DFT results

Compound  Space group  Case  Method  Result
Pd₉MoMg₂  P4/mmm, no. 123  Zn_Mg defect, 1 of 8 replaced  optPBE-vdW  density of states within about 0.4 eV of the Fermi energy 0.789 states/eV per atom
Al₂Mo₅W  P4̄m2, no. 115  Mo_Al× defect, 32-atom supercell  PBEsol  density of states within about 0.4 eV of the Fermi energy 0.521 states/eV per atom
BaPdP  P213  S substituting for P, 1 in 16  r²SCAN  density of states within about 0.4 eV of the Fermi energy 0.411 states/eV per atom
V₂HfB₆  P3̄1m, no. 162  Al_B defect, 1 of 18 replaced  TM  density of states within about 0.4 eV of the Fermi energy 0.417 states/eV per atom
Rh₁₁AlTa₄  I4/mmm, no. 139  -  MS-B86bl  density of states within about 0.4 eV of the Fermi energy 0.467 states/eV per atom
W₁₁NbTa₄  P4̄m2, no. 115  -  PBEsol  density of states within about 0.4 eV of the Fermi energy 0.447 states/eV per atom
SrMg2ScAu4  R-3m  neutral Mg-on-Sc antisite, 32-atom cell  r²SCAN  density of states within about 0.4 eV of the Fermi energy 0.478 states/eV per atom
Cu2ZnSnSe3Te  Cm  Mg substituting for Zn, 1 in 4  HSE06  density of states within about 0.4 eV of the Fermi energy 0.017 states/eV per atom
Pb₂Ag₃CuTe₆  P1, no. 1  -  AM05  density of states within about 0.4 eV of the Fermi energy 0.501 states/eV per atom
CuSc₄C₂Sb  P6̄m2, no. 187  In_Sb defect, 1 of 4 replaced  HSE06  density of states within about 0.4 eV of the Fermi energy 0.401 states/eV per atom
Al₄Au₃Sr₂Sb  P4̄m2, no. 115  V_Au× defect (4-fold site), 30-atom supercell  HSE06  density of states within about 0.4 eV of the Fermi energy 0.320 states/eV per atom
Zr₃Co₂Si₄  C2/m, no. 12  Sc_Zr defect (13-fold site), 1 of 9 replaced  HSE06  density of states within about 0.4 eV of the Fermi energy 0.401 states/eV per atom
TaCoBaO₅  C2/c, no. 15  -  PBEsol  density of states within about 0.4 eV of the Fermi energy 0.329 states/eV per atom; spin polarisation near the Fermi level -97.50 %; largest local spin magnetic moment μ_spin 2.712 μ_B
Sc6As2P3S  P-1  -  PBEsol  density of states within about 0.4 eV of the Fermi energy 0.212 states/eV per atom
CrB-type NbB  Cmcm  O substituting for B, 1 in 14  SCAN+rVV10  density of states within about 0.4 eV of the Fermi energy 0.294 states/eV per atom
Ni₆HfSb  P4/mmm, no. 123  Zr_Hf defect, 1 of 4 replaced  HISS  density of states within about 0.4 eV of the Fermi energy 0.329 states/eV per atom
Ti2GaC MAX phase  P63/mmc  Pb substituting for Ti, 1 in 16  r2SCAN+SOC  density of states within about 0.4 eV of the Fermi energy 0.351 states/eV per atom
IrLa₄Se₂S  P2/m, no. 10  -  r2SCAN+D3(BJ)-ATM  density of states within about 0.4 eV of the Fermi energy 0.648 states/eV per atom
Nb₉Ta₇  Pm3̄m, no. 221  -  r2SCAN+SOC  density of states within about 0.4 eV of the Fermi energy 1.347 states/eV per atom
AlCuNiMo  P4mm, no. 99  Ag_Cu defect, Ag doping level: 12.5%  PBEsol  density of states within about 0.4 eV of the Fermi energy 0.564 states/eV per atom
VMo₃Se₇Te  P3m1, no. 156  Sb_Se defect (site 4 of 7), 1 of 21 replaced  LDA  density of states within about 0.4 eV of the Fermi energy 0.327 states/eV per atom; spin polarisation near the Fermi level -0.61 %; total magnetization of the cell 2.422 μ_B; largest local spin magnetic moment μ_spin 0.867 μ_B
Pb₃La₅Sb  P6₃/mcm, no. 193  Sn_Pb defect, Sn doping level: 16.7%  r2SCAN+SOC  density of states within about 0.4 eV of the Fermi energy 0.721 states/eV per atom
MoTiW₂Te₈  P3m1, no. 156  As_Te defect (site 8 of 8), 1 of 24 replaced  rVV10  density of states within about 0.4 eV of the Fermi energy 0.412 states/eV per atom
Sn₂Ni  Pnma, no. 62  -  HISS  density of states within about 0.4 eV of the Fermi energy 0.376 states/eV per atom